| Compound | Symmetry | Method | Remark | ΔH_mix relative to GaTaO4 (P2/c) and GaNbO4 (P2/c) [meV/atom] |
|---|---|---|---|---|
| ordered GaTa0.75Nb0.25O4 | C2, #5 | SG4 | doubtful: it includes the strain energy of another functional's geometry | -0.150 |